Calculated properties

[WC] FeIr4Mg3 (P4/mmm): total magnetic moment per atom = 0.39 μ_B/atom
[MGGAC] Fe2Pt (C2/m), at 6 GPa: electronic DOS in a window of about ±0.2 eV centered on the Fermi energy = 0.627 states/eV per atom, spin polarization ratio near the Fermi energy = -58.23 %, maximum spin magnetic moment on a single atom = 3.072 μ_B
[HSE] Sc4C3 (I-43d), +1.5% biaxial strain in the (001) plane: calculated density = 3.755 g/cm³, mean nearest-neighbour (NN) spacing = 2.244 Å, minimum first-shell distance around Sc = 2.241 Å, longest Sc bond length in the first coordination shell = 2.265 Å, out-of-plane strain normal to (001) = -0.915 %
[r²SCAN] B5P2Bi2Sb (R3m), -3.6% biaxial strain in the (11-20) plane, other dimensions held: calculated band gap = 0.00 eV
[r2SCAN+D3(BJ)] RuI3 (P63/mcm): unit cell dimension a = 6.993 Å, length of lattice vector c = 6.156 Å, calculated density = 6.137 g/cm³, mean nearest-neighbour (NN) spacing = 2.686 Å, minimum first-shell distance around Ru = 2.686 Å, longest Ru bond length in the first coordination shell = 2.686 Å [observed: a = 6.982, c = 6.231 Å (hexagonal), density 6 g/cm³ (hexagonal, 298 K)]
[GGA-PBEsol] CdZn2STe2 (C222): E_form = -0.34 eV atom⁻¹
[GGA-PBEsol] W2CoAl3 (R-3m), +3% biaxial strain in the (0001) plane, other dimensions held: electronic DOS in a window of about ±0.2 eV centered on the Fermi energy = 0.319 states/eV per atom, energy relative to the unstrained structure = 33.47 meV per atom, avg. in-plane stress (+ = tension) = 12.41 GPa
[HSE] Hg2Tl4SeO (P2/m): calculated band gap = 0.00 eV
[r²SCAN] Fe4CoNi15 (P4/mmm), at 6 GPa: unit cell dimension a = 3.473 Å, length of lattice vector c = 17.45 Å, calculated density = 9.173 g/cm³, mean nearest-neighbour (NN) spacing = 2.456 Å, minimum first-shell distance around Ni = 2.456 Å, longest Ni bond length in the first coordination shell = 2.465 Å
[r²SCAN] HfTa5Si4 (P4/m): electronic DOS in a window of about ±0.2 eV centered on the Fermi energy = 0.472 states/eV per atom
[HSE] Ti3Cr3C4 (P3m1): electronic DOS in a window of about ±0.2 eV centered on the Fermi energy = 0.133 states/eV per atom, spin polarization ratio near the Fermi energy = -18.92 %, maximum spin magnetic moment on a single atom = 2.588 μ_B
[HSE] Na2UO4 (I4/mmm): calculated minimum direct energy gap = 4.291 eV
[r²SCAN] YPtSn (F-43m): lowest zone-centre optic mode frequency (negative when imaginary) = 105.0 cm-1
[MS2] Sc2ZrO (P6_3/mmc): electronic DOS in a window of about ±0.2 eV centered on the Fermi energy = 0.805 states/eV per atom
[PET-OMat-S (machine-learned potential)] Cr4BC (P4/mbm): bulk modulus K = 288 GPa
[GGA-PBEsol] TlPbCl3 (Pnma): volume per atom = 28.3 Å³ per atom
[MACE-MPA-0 (machine-learned potential)] A15 Cr3Ir: E_form = -0.06 eV atom⁻¹
[PET-OMat-S (machine-learned potential)] Mn3Ni5 (Cmmm): modulus of rigidity (Hill average) = 69.85 GPa, Young's modulus E in the Hill approximation = 183.4 GPa, polycrystalline Poisson's ratio ν (Hill average) = 0.313, longitudinal acoustic velocity (polycrystalline average) = 5.622 km s⁻¹, S-wave velocity of the polycrystalline material = 2.935 km s⁻¹, Debye temperature Θ_D from the average sound velocity = 430.2 K
[v2-sregTM] CrWF6 (R-3) (remark: doubtful: a missing or small moment may come from starting with too little spin, or none): electronic DOS in a window of about ±0.2 eV centered on the Fermi energy = 0.940 states/eV per atom, spin polarization ratio near the Fermi energy = -27.76 %, maximum spin magnetic moment on a single atom = 3.430 μ_B
[r2SCAN-L] Hf3In2 (R-3m) (remark: doubtful: it includes the strain energy of another functional's geometry): E_form = -0.08 eV atom⁻¹
[r²SCAN] Ni3Pd2Cu (P-3m1), at 3 GPa: unit cell dimension a = 2.623 Å, length of lattice vector c = 12.42 Å, calculated density = 10.15 g/cm³, mean nearest-neighbour (NN) spacing = 2.544 Å, average nearest-neighbor distance at the 12-coordinate Ni site = 2.594 Å
[r²SCAN] VNi2Si3 (Fmmm): volume per atom = 13.3 Å³ per atom
[MACE-MPA-0 (machine-learned potential)] K3MoS4 (I-43m): C11 = 27.95 GPa, C12 = 0.98 GPa, C44 = -6.65 GPa
[GGA-PBEsol] VSiC2 (P3m1), +1% uniaxial strain along [11-20]: volume per atom = 10.8 Å³ per atom